1. SnGeSe4 (P-3m1): PBE+D3(BJ) (remark: doubtful) density of states within about 0.4 eV of the Fermi level 0.235 states/eV per atom
2. orthorhombic In3PAs2 (Imm2, #44): PET-OMAD-S (machine-learned potential) lowest optical phonon at the zone centre (negative if imaginary) 52.27 cm⁻¹
3. CdCl2 (R-3m), sheet, 1 layer: PBEsol+D3(BJ) ionization potential 7.94 eV
4. hexagonal CoAg(11-20) surface (P-6m2, #187), 6.6 Å thick layer: LDA work function 4.70 eV
5. zinc-blende AlAs (F-43m), Si substituting for Al, 1 in 27: PBE lattice constant a 5.729 Å, mean distance from the doped site to its 4 nearest neighbours 2.439 Å, change in volume per atom -0.393 %
6. trigonal CdHgSSe (P3m1, #156): MACE-MPA-0 (machine-learned potential) elastic constant C44 11.23 GPa, Poisson's ratio (Hill average) 0.364, longitudinal speed of sound in a polycrystal 3.128 km/s, transverse speed of sound in a polycrystal 1.445 km/s, elastic Debye temperature 158.4 K
7. rhombohedral ordered Hf0.2Zr0.8N (R-3m, #166), Sn at the Zr position (Sn_Zr) (site 1 of 2), 25% Sn doping: LAK density of states within about 0.4 eV of the Fermi level 0.192 states/eV per atom
8. trigonal Cd3SSe2 (P-3m1, #164): optB88-vdW (remark: doubtful) density of states within about 0.2 eV of the Fermi level 0.131 states/eV per atom
9. w-aluminum nitride: HSE06 calculated widest gap near the Fermi level 5.486 eV, calculated gap between filled and empty levels 5.486 eV [experiment: band gap = 6.2 eV (adamantine, 300 K)]
10. CdHgTe2 (P-4m2): LDA (VWN) (remark: doubtful: it includes the strain energy of another functional's geometry) energy of mixing from HgTe and CdTe in the F-43m structure 4.630 meV/atom
11. monoclinic MoReS4 (Pm, #6), isolated sheet, 2-layer slab: vdW-DF-cx density of states within about 0.2 eV of the Fermi level 0.490 states/eV per atom
12. Sc2Ge2Te5 (P-3m1), neutral Te vacancy (next to 3 Sc), 36-atom cell, from the pure elements: rev-vdW-DF2 formation energy 3.39 eV